Simulation summary

Ti3C2 (No. 12); DFT (r2SCAN); CIELAB lightness: 72; a* coordinate in CIELAB color space: 2; b* coordinate in CIELAB colour space: 3; CIELAB chroma C*: 3
Ni3ZnSi2 (No. 191); DFT (r2SCAN); CIELAB lightness: 82; a* coordinate in CIELAB color space: 0.00; b* coordinate in CIELAB colour space: 13; CIELAB chroma C*: 13